Mo3Ti (Fm-3m, cubic) by DFT-HSE06 → formation enthalpy -0.07 eV per atom
Na2SeCl2Br4 (I4/m, tetragonal) by MACE-MPA-0+D3(BJ) (machine-learned potential) → volume per atom 28.7 Å^3/atom
tantalum phosphide (I41md, tetragonal) by DFT-r2SCAN → volume per atom 15.8 Å^3/atom
L10 FeNi (P4/mmm, tetragonal), +3% [100] uniaxial strain by MACE-MPA-0 (machine-learned potential) (remark: not the ground state) → energy difference ΔE with respect to the unstrained lattice 7.169 meV atom⁻¹, uniaxial stress σ (positive in tension) 6.329 GPa
Al2Cr3B2 (Cmmm, orthorhombic), biaxially strained by +1% in the (001) plane by DFT-r2SCAN (remark: not the ground state) → volume per atom 10.7 Å^3/atom
Ca5B3O9F (Cm), +6.75% shear strain between [100] and [010] by LAK → photon energy at which the absorption coefficient reaches 10 μm⁻¹ 6.850 eV, R(589 nm) 6.527 %, n(589 nm) 1.686, imaginary part of the refractive index at 589 nm 0.000, n(193 nm) 2.041, imaginary part of the refractive index at 193 nm 0.089
mercurous iodide (Pm-3m, cubic), at 0.5 GPa by mTASK → N(E) within ~0.2 eV of EF 0.299 states/eV per atom, avg. Fermi velocity vF 9.252 10⁵ m/s
V3GaC (Pm-3m) by DFT-HSE06 (remark: doubtful) → incompressibility 173 GPa
chromium(II) bromide (C2/m, monoclinic) by DFT-HSE06 → computed band gap 3.03 eV
Al5Ni2RuTi2 (P4/mmm, tetragonal) by r²SCAN+rVV10 → computed band gap 0.00 eV
RaMgPH (P3m1) by r²SCAN+SOC → directionally averaged hole effective mass (harmonic mean) 0.840 m_0
cubic antiperovskite Ca3GeO (Pm-3m) by RPA@r²SCAN → formation enthalpy -1.67 eV per atom
Sn2ZrPbO6 (P4mm) by MACE-MPA-0 (machine-learned potential) → formation enthalpy -2.02 eV per atom
Cs2GaH4F (P4/mmm), on the lattice of Cs2AlH4F by RS-DDH → computed band gap 3.07 eV
uranium borocarbide (Cmcm, orthorhombic), biaxially strained by +1.6% in the (001) plane by PET-OMat-S (machine-learned potential) → softest optical mode frequency at q = 0 (negative if unstable) 116.3 1/cm
Mo2O2ICl7 (P1, triclinic) by rev-vdW-DF2 → volume per atom 24.1 Å^3/atom
Cu2Ru2Co3 (C2/m, monoclinic) by DFT-r2SCAN (remark: doubtful) → formation enthalpy 0.19 eV per atom
PtNi7 (P-6m2), +2.4% biaxial strain in the (0001) plane by DFT-r2SCAN → computed band gap 0.00 eV
Hf2MoCoIr2Si3 (Amm2) by DFT-PBEsol → formation enthalpy -0.89 eV per atom
Ag4SrGe3 (P4/mmm, tetragonal) by rev-vdW-DF2 → computed band gap 0.00 eV
AuK5As2 (R-3m, rhombohedral) by DFT-HSE06 → computed smallest valence-to-conduction band gap at the same k-point 1.519 eV
AsFCl2 (Cm, monoclinic) by PET-MAD-S 1.6+D3(BJ) (machine-learned potential) (remark: doubtful: it relaxed to a cell whose proportions differ from the given one's by over 8%; without LO-TO splitting) → highest phonon wavenumber at q = 0 (without LO–TO splitting) 598 1/cm
PtCoTi2Si2 (R3m, rhombohedral) by DFT-PBEsol → formation enthalpy -0.53 eV per atom
RuPt2NiAl4 (Cmmm), +2% biaxial strain in the (010) plane by PET-OMat-S (machine-learned potential) → volume per atom 13.8 Å^3/atom